Simulation summary

rhombohedral Ba2PCl (0001)/rhombohedral Al2O3 (0001) by r²SCAN+rVV10 => work of separation (WoS) 0.726 J/m², closest atomic contact across the interface 2.14 Å, interface dipole (ID) 1.44 eV